Simulation summary

Within r2SCAN, WO2 [I4/mmm] (remark: doubtful: it includes the strain energy of another functional's geometry) is found to have a ΔH_f of -1.53 eV atom⁻¹. Experiment gives WO2 (P21/c) a formation enthalpy of -589.5 kJ/mol (298.15 K).